crystal & symmetry & case & functional & remark & net magnetization [μ_B/atom] & observed \\
\hline
Ca$_2$HfFeO$_6$ & Fm$\bar{3}$m, #225 & at the lattice parameters of Ba$_2$HfFeO$_6$ & PBEsol+SOC & - & 0.20 & - \\
VPtSSe$_3$ & P3m1, #156 & at the lattice parameters of TaPtSSe$_3$ & HSE06+D3(BJ) & - & 0.17 & - \\
LaCuSb$_2$O$_7$Cl & P4/mmm, #123 & under 12 GPa pressure & DFT-HSE06 & - & 0.08 & - \\
VAg3 & I4/mmm & - & HSEsol & not the ground state & 0.91 & - \\
PbMn$_2$F$_6$ & P$\bar{3}$1m, #162 & ferromagnetic (11$\bar{2}$0) planes stacked antiferromagnetically & PBEsol0 & - & 0.00 & - \\
Rb3OsS4 & I4/mmm & - & PBEsol+SOC & - & 0.06 & - \\
FeNi$_5$ & Cmmm, #65 & +4.5% [001] uniaxial strain, lateral dimensions fixed & DFT-r2SCAN & - & 1.09 & - \\
Ti3VCrN5 & R3m & +2% biaxial strain in the (0001) plane & optB86b-vdW & - & 0.19 & - \\
VCu$_3$ & P6$_3$/mmc, #194 & - & DFT-r2SCAN & not the ground state & 0.63 & - \\
Mg$_2$MnCdSeTe$_3$ & Pm, #6 & - & r2SCANh & not the ground state & 0.62 & - \\
FeNiP & P$\bar{6}$2m, #189 & at the lattice parameters of FeNiAs & DFT-PBEsol & - & 0.47 & - \\
LaFeO$_3$ & P4mm, #99 & - & rev-vdW-DF2 & - & 0.00 & LaFeO3 (orthorhombic perovskite, Pnma): saturation moment per atom = 0.0088 μB (single crystal, in a saturating field, weak ferromagnetic moment of canted antiferromagnet) \\